Simulation summary

## tantalum nitride TaN (space group P-62m, hexagonal), ε-phase, tensile loading axis [2-1-10], lateral and shear stresses relaxed
r2SCAN results
transverse strain perpendicular to the loading direction and to [0001] at 20.9% tensile strain: -5.4 %
transverse strain perpendicular to the loading direction and to [0001] at 21.2% tensile strain: -5.5 %
transverse strain perpendicular to the loading direction and to [0001] at 22.5% tensile strain: -5.7 %